DFT-r2SCAN run on indium antimonide [Cmcm] finished: longest center-to-vertex distance in the Sb coordination polyhedron = 4.052 Å